Calculated properties

Crystal & Symmetry & System & Method & Remark & Result & observed \\
\hline
Ir2PtTi3 & #123 & - & DFT-PBEsol & without LO-TO splitting & highest zone-center phonon 300 cm-1 & - \\
fcc silver & - & (110) plane strained biaxially by +0.75% & DFT-r2SCAN & - & density of states within about 0.2 eV of the Fermi level 0.259 states/eV per atom; mean Fermi velocity 14.70 10⁵ m/s; Drude plasma energy (mean over directions) 9.310 eV; resistivity times mean free path, ρλ (mean over directions) 8.555 10⁻¹⁶ Ω m²; energy relative to the unstrained cell 0.731 meV/atom; mean in-plane stress, positive in tension 1.081 GPa & unstrained Ag (Fm-3m): plasma energy = 9.1 eV (Drude model parameter) \\
Ga2LaPdZn & #119 & - & DFT-PBEsol & - & resistivity times mean free path, ρλ (along c) 10.70 10⁻¹⁶ Ω m² & - \\
niobium monoboride (NbB) & #11 & - & optB86b-vdW & - & density of states within about 0.4 eV of the Fermi level 0.249 states/eV per atom & - \\
Hf5Hg & #123 & - & DFT (LDA) & - & formation energy -0.08 eV/atom & - \\
AlGaP2 & #115 & (110) plane strained biaxially by -2.4% & DFT-r2SCAN & without LO-TO splitting & highest zone-center phonon 470 cm-1 & - \\
C5Mo2W3 & #38 & - & DFT-r2SCAN & - & volume 10.4 Å³/atom & - \\
Ti6Al2C & P-62m & on the lattice of Ti6Ga2C & DFT-r2SCAN & - & density of states within about 0.2 eV of the Fermi level 0.592 states/eV per atom & - \\
potassium hexafluorotantalate (KTaF6) & #148 & - & DFT-r2SCAN & - & lowest optical phonon at the zone centre (negative if imaginary) 13.42 cm⁻¹; mean electronic relative permittivity 1.684; long-wavelength refractive index (mean over directions) 1.298; birefringence (extraordinary less ordinary index) 0.000 & - \\
Ag2BPd6 & #225 & - & DFT-r2SCAN & - & lattice constant a 8.094 Å; density 10.84 g/cm³; mean distance to the nearest neighbour 2.242 Å & - \\
Zn2Ga3AlO8 & R-3m & -1.5% biaxial strain in the (0001) plane & MGGAC & - & theoretical smallest direct gap 4.051 eV & - \\
CdHg2S4Zn & #82 & - & optB88-vdW & - & formation energy -0.55 eV/atom & - \\
Ca3Sc2O6 & I4/mmm & on the lattice of Ca3Al2O6 & DFT-r2SCAN & - & static dielectric constant 32.7 & - \\
CNi2 & #140 & - & DFT-PBEsol & without LO-TO splitting & highest zone-center phonon 404 cm-1 & - \\
NaLiNb2S4 & P-3m1 & - & DFT (LDA) & - & hole mass (harmonic mean over directions) 0.592 m_e; shear modulus (Hill average) 60.30 GPa; Young's modulus (Hill average) 148.1 GPa; elastic constant C11 195.9 GPa; elastic constant C12 55.93 GPa & - \\
MgB2Se3S & Cm & - & DFT-PBEsol & - & static dielectric constant 13.3 & - \\